Task: estimate the revTPSS result for Nb4AsP3 (C2) (+0.8% biaxial strain in the (001) plane).
Answer: density of states within about 0.2 eV of the Fermi level 0.132 states/eV per atom

Task: estimate the PBEsol result for Zr<sub>2</sub>NO (R-3m) (2.5 GPa).
Answer: density of states within about 0.2 eV of the Fermi level 0.386 states/eV per atom and mean Fermi velocity 7.394 10⁵ m/s

Task: estimate the PBEsol result for CoNiSi<sub>2</sub> (Pmc2<sub>1</sub>) (-1.5% isotropic strain within the (010) plane).
Answer: density of states within about 0.2 eV of the Fermi level 0.335 states/eV per atom

Q: What does PBE give for Y<sub>2</sub>Al<sub>5</sub>In (I4/mmm)?
A: The density of states within about 0.2 eV of the Fermi level is 0.370 states/eV per atom, the shear modulus (Hill average) is 55.74 GPa, the Young's modulus (Hill average) is 132.4 GPa, the elastic constant C11 is 148.0 GPa, the elastic constant C12 is 31.17 GPa and the elastic constant C13 is 32.99 GPa.

Task: estimate the rSCAN result for antifluorite Be<sub>2</sub>Si.
Answer: density of states within about 0.2 eV of the Fermi level 0.112 states/eV per atom

Task: estimate the r²SCAN result for C49 TiSi<sub>2</sub> (Cmcm) (+3% shear, axes [100] and [010]).
Answer: density of states within about 0.2 eV of the Fermi level 0.236 states/eV per atom

Q: What does PW91 give for TaNbC2 (P-3m1)?
A: The density of states within about 0.2 eV of the Fermi level is 0.210 states/eV per atom.

Q: What does PBE give for NiAl<sub>3</sub> (R-3m) ((0001) biaxial strain, ε<sub>∥</sub> = +1.5%, ε<sub>⊥</sub> = 0)?
A: The density of states within about 0.2 eV of the Fermi level is 0.322 states/eV per atom.

Q: What does r²SCAN give for ZrN (P6<sub>3</sub>/mmc) ((0001) biaxial strain, ε<sub>∥</sub> = +3%, ε<sub>⊥</sub> = 0)?
A: The density of states within about 0.2 eV of the Fermi level is 0.258 states/eV per atom, the energy relative to the unstrained cell is 40.88 meV/atom and the mean in-plane stress, positive in tension is 17.33 GPa.

Task: estimate the PBEsol result for CrCoNi<sub>2</sub>B<sub>4</sub> (Pm) (-0.75% isotropic strain within the (001) plane).
Answer: density of states within about 0.2 eV of the Fermi level 0.499 states/eV per atom, energy relative to the unstrained cell 1.076 meV/atom and mean in-plane stress, positive in tension -2.856 GPa

Task: estimate the PBE result for LaB<sub>6</sub> (Pm-3m).
Answer: density of states within about 0.2 eV of the Fermi level 0.129 states/eV per atom

Q: What does LDA give for SnGe<sub>3</sub> (P3m1) (+0.5% isotropic strain within the (11-20) plane)?
A: The density of states within about 0.2 eV of the Fermi level is 0.092 states/eV per atom, the energy relative to the unstrained cell is 0.413 meV/atom and the mean in-plane stress, positive in tension is 0.667 GPa.